Task: estimate the HSE06-D3(BJ)//r2SCAN+rVV10 result for the reaction O-H* + SiMe3(NMe2) → O-SiMe3* + HNMe2 (SiMe3(NMe2) = (dimethylamino)trimethylsilane) on amorphous InGaZnO<sub>4</sub> surface with an OH density of 6.9 nm⁻² (in-plane cell area 1.16 nm²) (remark: not checked against measurements; one patch of a glass that a learned potential made; the slab has a lower form).
Answer: ΔE<sub>rxn</sub> (separated reactants → adsorbed products) -1.57 eV, ΔE<sub>rxn</sub> (separated reactants → separated products) -0.99 eV and ΔE<sub>des</sub> (gaseous product) 0.58 eV

Task: estimate the transition-state theory on rev-vdW-DF2//r2SCAN+rVV10 result for tricarbonyl(trimethylenemethane)ruthenium adsorbed on a full inhibitor layer of acetic acid (bound by AcOH + OH* → C2H3O2* + H2O; 5.6 per nm²) on Cu<sub>2</sub>O(100) slab with 5.6 bridge-bonded OH per nm² (native Cu oxide model) (1.43 nm² surface unit cell, gas-phase pressure of 10 Pa) (remark: not checked against measurements; with estimated vibrations).
Answer: log10(equilibrium coverage) of the molecularly adsorbed species at 250 °C, as a fraction of sites and with reactions neglected -10.9

Q: What does r2SCAN on HSE06 geometries give for As on N's site in beta-Si3N4 (P63/m) (charge +1, spin 1/2, on the N site with 3 Si at a mean 1.73 Å, about C3h symmetry, nucleus: Si with 4 N at 1.72 to 1.74 Å, 4.39 Å from the atom with the most spin, mean of 6 alike) (remark: this charge is never the stable one; the isotropic part lacks core polarization)?
A: The Fermi-contact hyperfine coupling a for silicon-29 is -1.31 MHz and the b(²⁹Si) (A∥ = a + 2b) is -0.28 MHz.

Task: estimate the PBEsol at r2SCAN's lattice result for aluminum incorporated on the silicon sublattice paired with carbon incorporated on the silicon sublattice (Al<sub>Si</sub>–C<sub>Si</sub>) in α-quartz silicon dioxide (charge -1, C1 symmetry, local vibrational mode: the 3rd highest of 5, in a phonon gap) (remark: its lab check passed, but had no case like this).
Answer: harmonic vibrational frequency 942 cm⁻¹

Q: What does r2SCAN meta-GGA give for Ti on Ta's site in amorphous TaN (mean over sites) (remark: not checked against measurements; a learned potential made the glass; sites were chosen for an easy hop of the host's atom)?
A: The binding energy of the solute–V_Ta pair at neighbouring sites (positive = bound) is -0.04 eV, the ΔE‡ for the hop into a neighboring Ta vacancy is 1.04 eV and the activation energy of the vacancy hop relative to that of Ta itself (difference in barriers minus vacancy binding) is -0.50 eV.

Q: What does r2SCAN+rVV10 give for the (-111) surface of monoclinic HfO<sub>2</sub>, bare at first, after ligand exchange of 6.9 O per nm² at a ratio of 2 Cl per O (1.31 nm² slab cell) (remark: a rebuilt layer, which a real surface needn't reach)?
A: The vacuum level shift relative to the unmodified surface, referenced to the electrostatic potential deep in the slab is 2.03 eV.

Q: What does scalar-relativistic MP2 give for an isolated neutral Ga–Tc atom pair (lowest-energy state found, classical scattering from the repulsive branch, as a function of c.m. collision energy) (remark: not checked against measurements)?
A: The diffusion cross-section Q⁽¹⁾ at E = 100 eV is 4.21 Å², the diffusion cross-section Q⁽¹⁾ at E = 300 eV is 2.63 Å², the diffusion cross-section Q⁽¹⁾ at E = 1000 eV is 1.44 Å² and the diffusion cross-section Q⁽¹⁾ at E = 3000 eV is 0.785 Å².

Task: estimate the r2SCAN + a Boltzmann size-effect model result for CoW<sub>2</sub>B<sub>2</sub> (Immm, orthorhombic) ((111) single crystal, in-plane transport perpendicular to [1-10], fully diffuse surface scattering (p = 0)) (remark: not checked against measurements; its bulk resistivity comes from a calculation that missed its lab check).
Answer: film resistivity ρ at t = 5 nm, T = 295 K 38.3 micro-ohm cm, film resistivity ρ at t = 10 nm, T = 295 K 31.0 micro-ohm cm and film resistivity ρ at t = 20 nm, T = 295 K 27.3 micro-ohm cm